Computed values

r²SCAN run on amorphous InGaZnO4 (cooled at 270 K/ps), In atom (bonded to 5 O; 3.90 Å from the defect) at interstitial H (charge -1; as H on metal; nearest metals Zn at 1.6 Å, Zn at 1.8 Å, In at 2.7 Å, Zn at 3.2 Å and Zn at 3.6 Å) (remark: not checked against measurements; a learned potential made the glass; the structure isn't a minimum in HSE06; usually not the lowest form at this charge; without the cell's charged background, about 0.2 eV higher per unit of positive charge; with the core hole its sign may differ) finished: initial-state In 1s binding energy relative to the average for indium in the defect-free film = -0.26 eV, In 1s binding energy shift without final-state effects, relative to the same atom in the absence of the defect = -0.37 eV